Crystal, Theory, Remark, Result
"Pm-3m RbAu (110) with an Amm2 BaTiO3 (010) overlayer, coincidence cell 3", r2SCAN+rVV10, -, W_sep 0.864 J m-2; shortest interatomic distance across the interface 2.71 Å; interface dipole potential 1.22 eV
Fm-3m SrO(100) on Pnma Ca2SiO4(100), r2SCAN+rVV10, -, W_sep 0.737 J m-2; shortest interatomic distance across the interface 2.29 Å; interface dipole potential 0.449 eV
P4/mmm Ca3BN3(110) on C2/c YNbO4(010), r2SCAN+rVV10, -, W_sep 1.12 J m-2; shortest interatomic distance across the interface 1.94 Å; interface dipole potential -2.14 eV
P3121 BaZnO2(10-10) on F-43m BAs(111)B, r2SCAN+rVV10, -, W_sep 2.13 J m-2; shortest interatomic distance across the interface 1.23 Å; interface dipole potential -3.13 eV
"P63/mmc MoTe2 (0001) with a Fm-3m ZrO2 (111) overlayer, coincidence cell 2", r2SCAN+rVV10, -, W_sep 0.330 J m-2; shortest interatomic distance across the interface 3.23 Å; interface dipole potential -0.0489 eV
Im-3m W (100) with a P4/nmm HfSiS (001) overlayer, r2SCAN+rVV10, -, W_sep 2.55 J m-2; shortest interatomic distance across the interface 2.33 Å; Φ(film) − Φ(substrate) 0.383 eV
F-43m ZnSe (110) with a F-43m LiAlSi (110) overlayer, r2SCAN+rVV10, -, W_sep 1.55 J m-2; shortest interatomic distance across the interface 2.40 Å; interface dipole potential -0.453 eV
P63mc MgTe (10-10) with a Pnnm In4Te3 (100) overlayer, r2SCAN+rVV10, -, W_sep 0.417 J m-2; shortest interatomic distance across the interface 2.83 Å; interface dipole potential -0.417 eV
I4/mmm Ca4P2O(001) on Fm-3m CaO(100), r2SCAN+rVV10, -, W_sep 0.646 J m-2; shortest interatomic distance across the interface 2.36 Å; interface dipole potential 1.45 eV
P-4m2 InGaAs2 (001) [zincblende (100)] with a C2/m AlNbO4 (001) overlayer, r2SCAN+rVV10, -, W_sep 0.478 J m-2; shortest interatomic distance across the interface 2.02 Å; interface dipole potential -0.766 eV
P-6m2 WC (11-20) with a P63/mmc Pt2B (0001) overlayer, r2SCAN+rVV10, -, W_sep 4.31 J m-2; shortest interatomic distance across the interface 2.14 Å; Φ(film) − Φ(substrate) 0.641 eV
F-43m ZnTe (110) with a Fd-3m La2Zr2O7 (110) overlayer, r2SCAN+rVV10, -, W_sep 0.436 J m-2; shortest interatomic distance across the interface 1.93 Å; interface dipole potential -1.06 eV
P4/nmm CaHI (001) with an I4/m Hf5Te4 (110) overlayer, r2SCAN+rVV10, this method failed a lab check: work of separation, W_sep 0.281 J m-2
Pm-3m SrTiO3 (100) with a Pa-3 PtAs2 (100) overlayer, r2SCAN+rVV10, -, W_sep 0.703 J m-2; shortest interatomic distance across the interface 1.81 Å; interface dipole potential 1.02 eV
Ag (111)–antifluorite-type Na2O (111) interface, r2SCAN+rVV10, this method failed a lab check: a work of adhesion's change between two substrates, W_sep 0.510 J m-2; W_ad (capped at 2γ_metal) 0.512 J m-2; contact angle θ 126 deg
P4/mmm TiAl(001) on I4/mmm Ba2ZrO4(001), r2SCAN+rVV10, this method failed a lab check: work of separation, W_sep 1.21 J m-2
"Pm-3m BaSnO3 (100) with a Pm-3m CsAu (100) overlayer, coincidence cell 2", r2SCAN+rVV10, -, W_sep 0.533 J m-2; shortest interatomic distance across the interface 3.16 Å; interface dipole potential -2.33 eV
P6/mmm Li3N (10-10) with a P-6m2 InSe (0001) overlayer, r2SCAN+rVV10, -, W_sep 0.412 J m-2; shortest interatomic distance across the interface 2.54 Å; interface dipole potential 1.55 eV
Fm-3m Co2FeSi (111) with an Im-3m Na (111) overlayer, r2SCAN+rVV10, -, W_sep 1.54 J m-2; shortest interatomic distance across the interface 2.91 Å; Φ(film) − Φ(substrate) -2.42 eV
two-layer Ni2BiTe2 slab, r2SCAN+rVV10, this method failed a lab check: work of separation, work of separation W_sep 0.455 J m-2
P63/mmc Mg (0001) with a P-3m1 SiTe2 (0001) overlayer, r2SCAN+rVV10, -, W_sep 1.05 J m-2; shortest interatomic distance across the interface 2.71 Å; Φ(film) − Φ(substrate) 1.16 eV
C2/m In2Ge2O7(010) on P42/mnm SnO2(110), r2SCAN+rVV10, -, W_sep 1.10 J m-2; shortest interatomic distance across the interface 2.03 Å; interface dipole potential -0.623 eV
R-3m SmSI (0001) with a F-43m CdS (110) overlayer, r2SCAN+rVV10, -, W_sep 0.209 J m-2; shortest interatomic distance across the interface 3.45 Å; interface dipole potential 0.457 eV
Cmcm TlI (001) with a Fm-3m NaI (110) overlayer, r2SCAN+rVV10, -, W_sep 0.458 J m-2; shortest interatomic distance across the interface 3.05 Å; interface dipole potential -0.0391 eV
"P4/mmm Sr2Nb5O9(001) on Pnma NiSi(001), fit 2", r2SCAN+rVV10, -, W_sep 1.36 J m-2; shortest interatomic distance across the interface 1.73 Å; Φ(film) − Φ(substrate) -3.03 eV
Pmmn Ag3Sn (100) with an Im-3m Mo (110) overlayer, r2SCAN+rVV10, -, W_sep 3.15 J m-2; shortest interatomic distance across the interface 2.80 Å; Φ(film) − Φ(substrate) 0.157 eV
P63/mmc Mg(10-10) on I-42m Cu2ZnGeS4(001), r2SCAN+rVV10, this method failed a lab check: work of separation, W_sep 1.15 J m-2
F-43m AlP (111)A with a Fm-3m Au (111) overlayer, r2SCAN+rVV10, this method failed a lab check: work of separation, W_sep 1.84 J m-2
P-3m1 BaMg2P2(0001) on P42/mnm SnO2(101), r2SCAN+rVV10, -, W_sep 1.61 J m-2; shortest interatomic distance across the interface 1.93 Å; interface dipole potential -2.17 eV
Fm-3m TaN (100) with a P63/mmc Ti2AlC (0001) overlayer, r2SCAN+rVV10, -, W_sep 3.96 J m-2; shortest interatomic distance across the interface 2.08 Å; Φ(film) − Φ(substrate) 1.72 eV
Fm-3m Cu (111) with a P63/mmc NbSe2 (0001) overlayer, r2SCAN+rVV10, -, W_sep 1.51 J m-2; shortest interatomic distance across the interface 2.36 Å; Φ(film) − Φ(substrate) 0.831 eV
I4/m Ba2CaWO6 (112) with a R3m BaTiO3 (11-20) overlayer, r2SCAN+rVV10, -, W_sep 2.57 J m-2; shortest interatomic distance across the interface 1.88 Å; interface dipole potential 0.486 eV